Simulation summary

We ran scalar-relativistic Hartree-Fock on a single gas-phase pair of neutral Mo atoms (for the lowest-energy unrestricted determinant found) (remark: unlike r2SCAN's) and found that its net number of unpaired electrons at 0.45 Å is 4, its net number of unpaired electrons at 0.6 Å is 0.00 and its net number of unpaired electrons at 0.7 Å is 0.00.